Calculated properties

We ran DFT-HSE06 on a Sb dopant on a Bi site (site 2 of 2) in triclinic bismuth tantalate (1 out of 4) and found that its lattice constant a is 5.576 Å, its lattice constant b is 7.674 Å, its lattice constant c is 7.880 Å, its mean distance from the doped site to its 7 nearest neighbours is 2.459 Å and its change in volume per atom is 0.331 %.